DFT results

r²SCAN run on tetragonal SrTi2Nb2O6 in P4/mmm, #123 finished: formation energy per atom = -2.87 eV per atom
r²SCAN run on rhombohedral Zr5Ga2C3 in R-3m, #166 finished: formation energy per atom = -0.88 eV per atom
HSE06+D3 run on monoclinic C15H8O2NF3 in Cc, #9 finished: formation energy per atom = -0.36 eV per atom
r2SCAN+U run on orthorhombic MnAsO3 in Pnma, #62 finished: formation energy per atom = -1.65 eV per atom
r2SCAN+rVV10 run on Cu2SiSe3 in Cc finished: formation energy per atom = -0.34 eV per atom
r2SCAN+U run on trigonal Mn2TiO6 in P-31m, #162 finished: formation energy per atom = -2.30 eV per atom
r²SCAN run on rhombohedral ordered Hg0.5Cd0.5Se0.5S0.5 in R3m, #160 finished: formation energy per atom = -0.51 eV per atom
r²SCAN run on MgSe2O5 in Pbcn finished: formation energy per atom = -1.42 eV per atom
r2SCAN+rVV10 run on orthorhombic ordered AlSn0.5Ge0.5S3 in Fdd2, #43 finished: formation energy per atom = -0.81 eV per atom
r²SCAN run on tetragonal Fe3B2 in P4/mbm, #127, no spin finished: formation energy per atom = 0.15 eV per atom
r2SCAN+rVV10 run on orthorhombic TmNiSn in Pnma, #62 finished: formation energy per atom = -0.74 eV per atom
r²SCAN run on monoclinic Fe3Pd4 in C2/m, #12 finished: formation energy per atom = -0.11 eV per atom
HSE run on rhombohedral Hg3MnS4 in R3m, #160 finished: formation energy per atom = -0.48 eV per atom
r²SCAN run on cubic Tb4Rh7Sb6 in Im-3m, #229 finished: formation energy per atom = -0.96 eV per atom
r²SCAN run on rhombohedral Mg2Sc3CrS8 in R-3m, #166 finished: formation energy per atom = -1.84 eV per atom
r2SCAN+U run on monoclinic CaLaCrMoO6 in Pc, #7 finished: formation energy per atom = -2.90 eV per atom
r²SCAN run on orthorhombic HfTa3Ga2 in Fmm2, #42 finished: formation energy per atom = -0.36 eV per atom
r²SCAN run on La12Ni6Pb in Im-3 finished: formation energy per atom = -0.31 eV per atom
r²SCAN run on tetragonal CaC2 in I4/mmm, #139 finished: formation energy per atom = -0.14 eV per atom [experiment: formation enthalpy = -0.207 eV/atom (C11, 298 K)]
r²SCAN run on monoclinic NiVO4 in C2/m, #12 finished: formation energy per atom = -1.86 eV per atom
r²SCAN run on hexagonal GdZnSn in P6_3/mmc, #194 finished: formation energy per atom = -0.59 eV per atom
r²SCAN run on corundum-type V2O3 in R-3c, #167 finished: formation energy per atom = -2.65 eV per atom [experiment: formation enthalpy = -299.4 kcal/mol (298 K)]
r²SCAN run on cubic MnCu4Sn in F-43m, #216 finished: formation energy per atom = -0.04 eV per atom
r²SCAN run on rhombohedral Al2Zr5N3 in R-3m, #166 finished: formation energy per atom = -1.35 eV per atom